First-principles data

InGaZnO4 quenched into the amorphous state at 270 K ps⁻¹, O atom (bonded to 2 In and 1 Ga; 3.25 Å from the defect) at an O vacancy holding two H (charge +2; as one H on metal and a hydroxyl; the missing O was bonded to 2 In and 2 Zn; nearest metals Zn at 1.7 Å, Zn at 1.9 Å, In at 2.9 Å, In at 3.4 Å and Ga at 3.5 Å) | r2SCAN meta-GGA (remark: such values missed their lab check; a learned potential made the glass; includes a lasting rearrangement of the glass) | ¹⁷O C_Q 4.83 MHz | asymmetry parameter of the nuclear quadrupole interaction 0.30
α-cristobalite SiO2(101) with 4.9 single silanols per nm², C atom (in C7H11NZr; bonded to 3 H and N; one of 2 alike) of the adsorbed product of the step O-Zr(C5H5)(NMe2)2* + H → O-Zr(C5H5)(NMe2)* + HNMe2 (earlier: ZrCp(NMe2)3 binds at O-H and loses NMe2 as HNMe2), coverage 0.61 per nm² | r2SCAN ΔSCF on r2SCAN+rVV10 geometries (remark: its lab check passed, but had no case like this; the product may have lower forms) | C 1s XPS binding energy referred to the vacuum level of the surface before adsorption and calibrated to a single measured peak 290.42 eV